Computed values

crystal & symmetry & system & method & remark & result \\
\hline
La2ZnCrO6 & R-3 & neutral Cr vacancy, 40-atom cell & PBEsol+U & - & net spin moment of the cell 2 μB; largest spin moment on one atom 1.208 μB \\
AuCuF₆ & No. 148 & Au-site Zn, substituted fraction x = 1/4 & LDA+U & - & net spin moment of the cell 2.926 μB; largest spin moment on one atom 0.717 μB \\
3R-ScCuO₂ & - & Sc-site Gd, substituted fraction x = 1/7 & mTASK & - & net spin moment of the cell 7 μB; largest spin moment on one atom 6.751 μB \\
Ga2SSe2 & Imm2 & neutral Ga vacancy, 45-atom cell & PBEsol & - & net spin moment of the cell 1 μB; largest spin moment on one atom 0.261 μB \\
KZnSb & No. 187 & Zn-site Al, substituted fraction x = 1/8 & HSE12s & doubtful & net spin moment of the cell 0.000 μB; largest spin moment on one atom 0.000 μB \\
Cs₃GeF₇ & No. 127 & Ge-site Sb, substituted fraction x = 1/4 & PBEsol & - & net spin moment of the cell 1 μB; largest spin moment on one atom 0.211 μB \\
Al5P2As2Sb & Cm & Sn substituting for Al (next to 1 As and 3 P), 1 in 15 & PBEsol & doubtful & net spin moment of the cell 0.251 μB; largest spin moment on one atom 0.044 μB \\
Na₂SVO₄F₃ & No. 2 & neutral O vacancy (site 1 of 4), 44-atom simulation cell & PBEsol & - & net spin moment of the cell 8 μB; largest spin moment on one atom 1.611 μB \\
K2HTiF7 & P21/m & S substituting for F (site 2 of 5), 1 in 28 & LDA & - & net spin moment of the cell 1 μB; largest spin moment on one atom 0.973 μB \\
LaLuTa₂O₈ & No. 3 & Ta-site Sn (site 2 of 2), substituted fraction x = 1/4 & PBEsol+SOC & - & net spin moment of the cell 0.982 μB; largest spin moment on one atom 0.248 μB; largest orbital moment on one atom, in size 0.007 μB \\
Rb₂ZnPo₂ & No. 72 & Zn-site Ga, substituted fraction x = 1/6 & PBEsol & doubtful: the moment doesn't fit the electron count, so bands are partly filled on this k-mesh & net spin moment of the cell 0.889 μB; largest spin moment on one atom 0.160 μB \\
MoCoGa & I4mm & neutral Ga vacancy, 27-atom cell & r2SCAN & doubtful & net spin moment of the cell 6.385 μB \\
PtIn2 & Fm-3m & Fe substituting for In, 1 in 16 & r2SCAN & doubtful & net spin moment of the cell 2.911 μB \\
Al6As5Sb & R3 & neutral As vacancy (site 3 of 3), 48-atom cell & MS2 & - & net spin moment of the cell 0.995 μB; largest spin moment on one atom 0.047 μB \\
YBiO3 & R3c & Br substituting for O, 8.33% Br & MS0 & - & net spin moment of the cell 0.997 μB; largest spin moment on one atom 0.391 μB \\
Ca₂LaRuO₆ & No. 7 & Ca-site Sr (6-fold site), substituted fraction x = 1/8 & PBEsol & not the ground state & net spin moment of the cell 12 μB; largest spin moment on one atom 1.662 μB \\